Calculated properties

Within HSE, a Si vacancy near the interface of coherently strained Si0.5Ge0.5 on a Si(001) substrate (distance into Si0.5Ge0.5 from interface 1: 2.1 Å, first coordination shell of 1 Ge and 3 Si) (remark: one site in one model; this method missed its lab check) is found to have an a_iso (29Si, atom with the most spin, q = -1) of -372.0 MHz.
Within r²SCAN, an As_N-N_i pair in wurtzite GaN (space group P63mc) (total magnetic moment 0 μB for q = +3 and 1 μB for q = +2) (remark: it has rearranged away from the named sites; one charge is never the lowest (negative U); one vibration describes it poorly; such values missed their lab check) is found to have an electron–phonon coupling strength (Huang–Rhys factor) in charge state +3, from the geometry of charge state +2 of 50, an effective harmonic phonon energy of the q = +3 potential energy curve in the +3/+2 configuration coordinate diagram of 24 meV and an effective harmonic phonon energy of the q = +2 potential energy curve in the +3/+2 configuration coordinate diagram of 16 meV.